DFT results

Within RPBE, a lone W adatom on two epitaxial Mo monolayers strained to the in-plane lattice of the underlying Ta(110) (remark: the same calculation in r2SCAN+rVV10 missed its lab check on metal adatoms; the added element's arrangement is assumed) is found to have an adatom adsorption energy, E_ads = E(slab+atom) − E(slab) − E(atom) of -5.954 eV.
an individual Al atom on the (0001) surface of Os was studied in RPBE (remark: the same calculation in r2SCAN+rVV10 missed its lab check on metal adatoms), where its adatom adsorption energy, E_ads = E(slab+atom) − E(slab) − E(atom) equals -3.790 eV.
Within DFT (PBEsol), a lone Au adatom on 1.5% biaxially compressed Al(111) (remark: the same calculation in r2SCAN+rVV10 missed its lab check on metal adatoms) is found to have an adatom adsorption energy, E_ads = E(slab+atom) − E(slab) − E(atom) of -3.717 eV.
a single Au adatom on monolayer h-BN under 3% of biaxial tension was studied in HSE06+D3(BJ)//r2SCAN+rVV10 (remark: the same calculation in r2SCAN+rVV10 missed its lab check on metal adatoms), where its adatom adsorption energy, E_ads = E(slab+atom) − E(slab) − E(atom) equals -0.350 eV.